Calculated properties

At the HSEsol level, Cr₄OSe₃Cl₄ in No. 25 shows a largest spin moment on one atom of 3.196 μB.
According to HSEsol, CrGaS₂Br₂ in No. 25 has a largest spin moment on one atom of 3.075 μB.